{"formula": "CIn₂La₆O", "sg": "P4/mmm, no. 123", "case": "Se_{O}, substituted fraction x = 1/4", "xc": "r²SCAN", "electronic density of states near the Fermi level (within about 0.4 eV) [states/eV per atom]": 0.558}
{"formula": "stishovite (silicon dioxide)", "sg": "P4₂/mnm, no. 136", "case": "(110) surface plane, 11.8 Å thick layer", "experimental value": "SiO2 (phase not stated): electron affinity = 0.9 eV", "xc": "LDA", "conduction band minimum below the vacuum level [eV]": 4.32}
{"formula": "Ni₂Th", "sg": "Fd3̄m, no. 227", "case": "Au_{Ni}, substituted fraction x = 1/16", "xc": "GGA-PBEsol", "substitution energy [eV]": 0.12}
{"formula": "zinc-blende indium(III) phosphide", "experimental value": "band gap = 1.35 eV (cubic (-43m))", "xc": "PBE+D3(BJ)", "computed minimum vertical band gap [eV]": 0.671}